AlCuZr$_{4}$ [P4/mcc, no. 124] | DFT-r2SCAN | zz component of the Zr electric-field-gradient tensor in its principal axis system: -6.25 ×10²¹ V/m² | EFG asymmetry (Zr): 0.32 | magnitude of C$_{Q}$(Zr): 26.6 MHz | Zr NQR frequency ν$_{NQR}$ (highest line): 7.83 MHz | zz component of the Cu electric-field-gradient tensor in its principal axis system: 1.56 ×10²¹ V/m² | EFG asymmetry (Cu): 0.00
Hf2Nb2Ru [I4/mmm] | DFT-r2SCAN | C$_{11}$: 276 GPa | C$_{12}$: 98.3 GPa | C$_{13}$: 114 GPa | C$_{33}$: 264 GPa | C$_{44}$: 49.5 GPa | C$_{66}$: 60.2 GPa
Sn$_{6}$PtBa$_{2}$ [P$\bar{3}$m1, no. 164] | DFT-r2SCAN | C$_{11}$: 48.8 GPa | C$_{12}$: 13.4 GPa | C$_{13}$: 25.5 GPa | C$_{33}$: 92.9 GPa | C$_{44}$: 25.3 GPa | C$_{14}$: 0.0 GPa
PdAgO$_{3}$ [Cmmm, no. 65] | DFT-r2SCAN | plasma energy ħω_p: 1.74 eV | r.m.s. Fermi speed: 1.79 ×10⁵ m/s | ρ$_{0}$ × λ: 32.0 ×10⁻¹⁶ Ω m² | lowest free-carrier plasma energy: 1.33 eV | max. plasma freq.: 2.04 eV | resistivity–mean free path product along the best axis: 25.4 ×10⁻¹⁶ Ω m²
Pt$_{6}$IrMn [C2/m, no. 12] | DFT-r2SCAN | Fermi-level DOS projected onto Mn 3d orbitals (per eV per Mn atom): 0.29 | Fermi-level DOS projected onto Ir 5d orbitals (per eV per Ir atom): 1.46 | Fermi-level DOS projected onto Pt 5d orbitals (per eV per Pt atom): 1.02
Mg5Pd6As [Cmmm] | DFT-r2SCAN | Bader partial charge averaged over Mg sites: 1.59 e | Bader partial charge averaged over Pd sites: -1.28 e | Bader partial charge averaged over As sites: -0.28 e
SnIn$_{4}$Pd$_{3}$Ba$_{2}$ [P$\bar{4}$m2, no. 115], Mössbauer signal from 119Sn nuclei | DFT-r2SCAN | δ(Sn) relative to CaSnO$_{3}$ or SnO$_{2}$: 2.08 mm/s | Sn Mössbauer ΔE$_{Q}$: 1.13 mm/s | zz component of the Sn electric-field-gradient tensor in its principal axis system: -13.7 ×10²¹ V/m² | EFG asymmetry (Sn): 0.00
MgPt6Ge [P4/mmm] | DFT-r2SCAN | Bader partial charge averaged over Mg sites: 1.66 e | Bader partial charge averaged over Pt sites: -0.41 e | Bader partial charge averaged over Ge sites: 0.80 e